Calculations on a B-on-Be substitution (B_Be) in wurtzite BeO (net spin 0 μB at charge -3 and 1 μB at charge -4, in a metastable form at charge -3) with DD-r²SCAN (remark: the same atoms are lower as another defect; an unsure charge correction) yield an offset ΔQ of the potential energy curve minima for charge states -3 and -4 of 2.11 amu^½ Å and a maximum ionic displacement between the -3 and -4 charge states of 0.53 Å.